Calculated properties

formula  space group  system  functional  closest hydrogen–fluorine distance, charge state +2 [angstrom]  magnitude of the H displacement from its lattice site for defect charge +2 [angstrom]
α-AlF3  R-3c  H on F's site  HSE06  1.08  3.90